DFT results

[PBEsol+U] monoclinic vanadium(III) oxide: static dielectric constant ε0 = 17
[r²SCAN] Cu2ZnSiTe2S2 (No. 42): static dielectric constant ε0 = 12
[r²SCAN] Ag2CdGeS4 (Pna21): static dielectric constant ε0 = 9
[r2SCAN and r2SCAN+rVV10] AgBiTeSe (No. 186): static dielectric constant ε0 = 54